DFT results

Within HSE06, Cd6SnO8 (space group Fm-3m) (at 2 GPa) is found to have a volume of 13.6 Å³ per atom.

Cs3AuGe4 (space group Pmmn) was studied in HSE06@PBE, where its theoretical band gap Eg equals 1.31 eV.

Within HSE03, HfTiZr4Si4 (space group P4/m) (-1% biaxial strain in the (001) plane) is found to have a N(E) within ~0.2 eV of EF of 0.707 states/eV per atom, an E(ε) − E(0) of 3.481 meV atom⁻¹ and an average in-plane stress (tensile positive) of -2.964 GPa.

Within PET-OMat-S (machine-learned potential), MoTlOF2 (space group Imma) (Imma order) (remark: doubtful: it relaxed to a cell whose proportions differ from the given one's by over 8%) is found to have a ΔE vs. P4/mmm order of -37.56 meV atom⁻¹.

Within PBEsol, PdAg2Cu3Sn6 (space group P3m1) (+1% uniaxial strain along [0001]) is found to have a volume of 20.0 Å³ per atom.

Within PBEsol, Co2Ni (space group P-3m1) (on the lattice of Co2Pt) is found to have a N(E) within ~0.2 eV of EF of 1.204 states/eV per atom, a Fermi-surface average of vF of 2.767 10⁵ m/s, a spin polarisation of the electronic states near the Fermi level of -72.56 % and a maximum spin magnetic moment on a single atom of 1.752 μB.

Measurements on unstrained Ni0.75Au0.25 (alloy, Fm-3m) find a saturation moment per atom of 0.32 μB (quenched solid solution, from saturation magnetisation extrapolated to 0 K). Within r2SCAN+rVV10, Ni3Au (space group P63/mmc) (on the lattice of Ni3In) is found to have a magnetic moment of 0.51 μ_B/atom.

BaIrGeO6 (space group P312) was studied in vdW-DF-C09, where its N(E) within ~0.2 eV of EF equals 0.681 states/eV per atom, its spin polarisation of the electronic states near the Fermi level equals 33.26 % and its maximum spin magnetic moment on a single atom equals 0.732 μB.

Within PBEsol, La4RhAg3 (space group Pmm2) (-1.5% biaxial strain in the (100) plane) is found to have a N(E) within ~0.2 eV of EF of 0.938 states/eV per atom, an E(ε) − E(0) of 2.803 meV atom⁻¹ and an average in-plane stress (tensile positive) of -1.052 GPa.

Within LDA, CoNi4Ag3 (space group P4mm) is found to have a theoretical band gap Eg of 0.00 eV.

CdZnS2 (space group P3m1) (+2% biaxial strain in the (0001) plane) was studied in PBE0@PBE, where its theoretical smallest valence-to-conduction band gap at the same k-point equals 3.163 eV.

Ta2MoAl8Ni (space group P3m1) was studied in PET-OMat-S (machine-learned potential), where its G_Hill equals 73.21 GPa, its Young's modulus (Voigt–Reuss–Hill average) equals 185.8 GPa, its single-crystal elastic constant C11 equals 241.9 GPa, its single-crystal elastic constant C12 equals 69.84 GPa, its single-crystal elastic constant C13 equals 80.19 GPa and its single-crystal elastic constant C33 equals 264.0 GPa.

ZrAgAl (space group Imma) was studied in PBEsol, where its density ρ equals 7.038 g/cm³, its average nearest-neighbor distance equals 2.790 Å, its cell length a equals 5.331 Å, its b equals 5.371 Å, its c-axis length equals 7.450 Å and its avg. NN distance at the Ag site (6 neighbors) equals 2.659 Å.

Within PBEsol, Mn3Pt (space group P-4m2) (+4.5% biaxial strain in the (100) plane) is found to have a c-axis length of 3.920 Å, a density ρ of 11.34 g/cm³, an average nearest-neighbor distance of 2.569 Å, a shortest Mn–neighbor distance in the first coordination shell of 2.550 Å, a longest Mn–X distance (X = first-shell neighbor) of 2.839 Å and a strain perpendicular to the (100) plane of -4.074 %.

CePtIn2 (space group Cmcm) was studied in r²SCAN (remark: doubtful: it includes the strain energy of another functional's geometry), where its E_form equals -0.80 eV/atom.

Within PBEsol+U+SOC, RbPrS2 (space group R-3m) (+0.75% biaxial strain in the (0001) plane) is found to have a maximum spin magnetic moment on a single atom of 1.868 μB and a largest orbital moment magnitude on any atom of 1.114 μB.